trigonal SrLaPd2P2 (P-3m1, No. 164)
functional: hybrid DFT (HSE06)
bulk modulus: 91 GPa

Ba2CaS3 (Immm)
functional: DFT (PBEsol)
bulk modulus: 49 GPa